Calculated properties

HoHfN₂ (P4/mmm, No. 123) / r2SCAN meta-GGA / atomic volume 12.7 Å3/atom
Hf₁₂Ti₉Mo₄Sn₁₅ (P3̄1m, No. 162) / DFT-LDA / atomic volume 18.9 Å3/atom
LiNb₂Se₄ (P3̄m1, No. 164) / r2SCAN meta-GGA / atomic volume 20.5 Å3/atom
CoMnSbO₆ (C2, No. 5) / r2SCAN+U / atomic volume 10.3 Å3/atom